{"formula": "Bi4B6O15", "sg": "C2/c", "xc": "DFT-r2SCAN", "net spin moment [Bohr magnetons per atom]": 0.00}
{"formula": "Th6Mn23-type Lu6Fe23", "sg": "Fm-3m", "xc": "r²SCAN+rVV10", "net spin moment [Bohr magnetons per atom]": 1.87}
{"formula": "Sc8Si7O28P", "sg": "Cm", "xc": "DFT-PBEsol", "net spin moment [Bohr magnetons per atom]": 0.00}
{"formula": "ordered In0.5GaAl0.5O3", "sg": "C2/c", "xc": "DFT-r2SCAN", "net spin moment [Bohr magnetons per atom]": 0.00}
{"formula": "Ga3Ir", "sg": "P42/n", "xc": "r²SCANh", "net spin moment [Bohr magnetons per atom]": 0.00}
{"formula": "Lu3Os2Ga9", "sg": "Immm", "xc": "DFT-r2SCAN", "net spin moment [Bohr magnetons per atom]": 0.00}
{"formula": "AlCuLu", "sg": "Imma", "xc": "DFT-r2SCAN", "net spin moment [Bohr magnetons per atom]": 0.00}
{"formula": "alpha-MgPd3", "sg": "I4/mmm", "xc": "DFT-r2SCAN", "net spin moment [Bohr magnetons per atom]": 0.00}
{"formula": "Cu2Te2Se", "sg": "P-1", "xc": "DFT-r2SCAN", "net spin moment [Bohr magnetons per atom]": 0.00}
{"formula": "SrCa7Ge16O40", "sg": "C2", "xc": "DFT-HSE06", "net spin moment [Bohr magnetons per atom]": 0.00}
{"formula": "Zr8N5", "sg": "C2/m", "xc": "DFT-r2SCAN", "net spin moment [Bohr magnetons per atom]": 0.00}
{"formula": "InLaSrO4", "sg": "Pmc21", "xc": "DFT-r2SCAN", "net spin moment [Bohr magnetons per atom]": 0.00}
{"formula": "TcAl2", "sg": "I4/mmm", "xc": "DFT-r2SCAN", "remark": "the magnetic order is undecided", "net spin moment [Bohr magnetons per atom]": 0.27}
{"formula": "Sb4As2Se3", "sg": "P-3m1", "xc": "r²SCAN+rVV10", "net spin moment [Bohr magnetons per atom]": 0.00}
{"formula": "Fe7Nb6 μ phase", "xc": "DFT-r2SCAN", "net spin moment [Bohr magnetons per atom]": 0.00}
{"formula": "AuCuSc2", "sg": "P4/mmm", "xc": "r²SCAN+rVV10", "net spin moment [Bohr magnetons per atom]": 0.00}
{"formula": "NiTmB4", "sg": "Pbam", "xc": "DFT-r2SCAN", "remark": "4f moments left out", "net spin moment [Bohr magnetons per atom]": 0.00}
{"formula": "ordered Mg0.2Hg0.8O", "sg": "I-4m2", "xc": "r²SCAN+rVV10", "net spin moment [Bohr magnetons per atom]": 0.00}
{"formula": "CoTa8Ti7C16", "sg": "P-1", "xc": "DFT-r2SCAN", "net spin moment [Bohr magnetons per atom]": 0.00}
{"formula": "Al2CuMn", "sg": "P4/mmm", "xc": "DFT-r2SCAN", "net spin moment [Bohr magnetons per atom]": 0.00}
{"formula": "Pt11GeS24", "sg": "R-3", "xc": "rev-vdW-DF2", "net spin moment [Bohr magnetons per atom]": 0.00}
{"formula": "InZnAsTe", "sg": "R3m", "xc": "DFT-HSE06", "net spin moment [Bohr magnetons per atom]": 0.00}
{"formula": "ZrHgS2", "sg": "C2/m", "xc": "HSE06+D3", "net spin moment [Bohr magnetons per atom]": 0.00}
{"formula": "La2Pt3Sn5", "sg": "Cmc21", "xc": "DFT-r2SCAN", "net spin moment [Bohr magnetons per atom]": 0.00}